Task: estimate the r²SCAN result for calcium strontium orthosilicate (SrCaSiO4) [P2_1/c].
Answer: E_f -3.30 eV/atom

Task: estimate the r2SCAN+rVV10 result for HBr2 [P21/c].
Answer: E_f -0.16 eV/atom

Q: What does r²SCAN give for LiCu3Si [Cmcm]?
A: The volume is 11.5 A^3/atom.

Q: What does r²SCAN give for Cu4AsTe3 [Cmm2]?
A: The energy above the lowest-energy combination of other phases is 68 meV/atom and the density of states at the Fermi level is 0.32 per eV per atom.